Computed values

Fe2CoNi2 (space group R-3m), -0.75% biaxial strain in the (0001) plane; MEAM (force field); V/N 11.2 Å3/atom
Mo2Ti2CN3 (space group P3m1, #156); GGA-PBE (remark: doubtful); mean density of states in a window of roughly ±0.2 eV centred on E_F 0.543 states/eV per atom; spin polarisation near the Fermi level -20.98 %; largest atomic spin magnetic moment 0.339 μB
SnSi6C7 (space group R3m, #160), +1.5% uniaxial strain along [1-100]; PET-OMat-S (machine-learned potential); E_strain 3.040 meV per atom; uniaxial stress (tension positive) 5.696 GPa
TiTaN (space group P4/nmm, #129), +1% biaxial strain in the (100) plane, other dimensions held; r²SCAN; mean density of states in a window of roughly ±0.2 eV centred on E_F 0.799 states/eV per atom; E_strain 4.010 meV per atom; direction-averaged in-plane stress σ_ip (positive for tension) 4.850 GPa